Relaxed structures from a DFT study of these cases:
- a 2-atom Ni cluster on TiN(111), with a full layer of F in the places of the next N
- a single Ni adatom on TiN(111), with a full layer of F in the places of the next N
- a 3-atom Ni cluster on TiN(111), with a full layer of F in the places of the next N
- a 4-atom Ni cluster on TiN(111), with a full layer of F in the places of the next N
- a 5-atom Ni cluster on TiN(111), with a full layer of F in the places of the next N
- a 6-atom Ni cluster on TiN(111), with a full layer of F in the places of the next N

They can include metastable forms and reference structures, such as a clean host or a free molecule. Learned potentials proposed many of the starting structures, and made any amorphous part.

A slab (F12N36Ni6O12Ti48, net moment 8.1 μB), relaxed in RPBE with the first 48 atoms held:
114
Lattice="10.3475 0 0 -5.1737 8.9612 0 0 0 27.9" pbc="T T F"
O 1.725 0 2
O 6.898 0 2
O -0.862 1.494 2
O 4.311 1.494 2
O 1.725 2.987 2
O 6.898 2.987 2
O -0.862 4.481 2
O 4.311 4.481 2
O -3.449 5.974 2
O 1.725 5.974 2
O -0.862 7.468 2
O 4.311 7.468 2
Ti 3.449 0 2.95
Ti 8.623 0 2.95
Ti 0.862 1.494 2.95
Ti 6.036 1.494 2.95
Ti -1.725 2.987 2.95
Ti 3.449 2.987 2.95
Ti 0.862 4.481 2.95
Ti 6.036 4.481 2.95
Ti -1.725 5.974 2.95
Ti 3.449 5.974 2.95
Ti -4.312 7.468 2.95
Ti 0.862 7.468 2.95
N 0 0 4.17
N 5.174 0 4.17
N 2.587 1.494 4.17
N 7.761 1.494 4.17
N 0 2.987 4.17
N 5.174 2.987 4.17
N -2.587 4.481 4.17
N 2.587 4.481 4.17
N 0 5.974 4.17
N 5.174 5.974 4.17
N -2.587 7.468 4.17
N 2.587 7.468 4.17
Ti 1.725 0 5.389
Ti 6.898 0 5.389
Ti -0.862 1.494 5.389
Ti 4.311 1.494 5.389
Ti 1.725 2.987 5.389
Ti 6.898 2.987 5.389
Ti -0.862 4.481 5.389
Ti 4.311 4.481 5.389
Ti -3.449 5.974 5.389
Ti 1.725 5.974 5.389
Ti -0.862 7.468 5.389
Ti 4.311 7.468 5.389
N 3.452 0 6.658
N 8.623 0 6.667
N 0.862 1.496 6.658
N 6.035 1.492 6.658
N -1.721 2.987 6.658
N 3.45 2.987 6.667
N 0.861 4.478 6.658
N 6.035 4.483 6.658
N -1.724 5.974 6.667
N 3.453 5.974 6.658
N 0.861 7.47 6.658
N 6.035 7.465 6.658
Ti 0.012 0 7.922
Ti 5.174 0 7.925
Ti 2.582 1.484 7.923
Ti 7.756 1.504 7.923
Ti 0.001 2.987 7.926
Ti 5.186 2.988 7.923
Ti 2.582 4.491 7.922
Ti 7.755 4.471 7.922
Ti 0.012 5.974 7.924
Ti 5.175 5.974 7.927
Ti -2.592 7.478 7.922
Ti 2.582 7.458 7.922
N 1.726 0.001 9.111
N 6.899 2.988 9.112
N 1.726 5.974 9.111
N 6.889 0 9.177
N -0.856 1.503 9.176
N 4.318 1.486 9.177
N 1.716 2.988 9.177
N -0.856 4.472 9.177
N 4.318 4.49 9.177
N 6.889 5.974 9.178
N -0.856 7.477 9.176
N 4.317 7.459 9.177
Ti 3.398 0 10.274
Ti 8.624 0.001 10.269
Ti 0.889 1.449 10.274
Ti 6.063 1.539 10.274
Ti 3.451 2.989 10.27
Ti 8.572 2.988 10.275
Ti 6.063 4.435 10.276
Ti 0.891 4.527 10.276
Ti -1.723 5.974 10.269
Ti 3.397 5.974 10.275
Ti 0.89 7.422 10.275
Ti -4.284 7.514 10.274
F 5.175 0 11.521
F 0.001 2.988 11.522
F 5.174 5.977 11.524
F 10.334 0.002 11.6
F 2.596 1.507 11.601
F 7.77 1.48 11.601
F 5.159 2.985 11.604
F -2.577 4.494 11.604
F 2.597 4.47 11.605
F -0.013 5.975 11.602
F -2.578 7.457 11.601
F 2.596 7.479 11.603
Ni 4.789 5.579 15.456
Ni 4.899 3.234 15.591
Ni 6.86 4.513 15.789
Ni 3.922 4.468 17.319
Ni 5.884 5.747 17.517
Ni 5.992 3.405 17.653
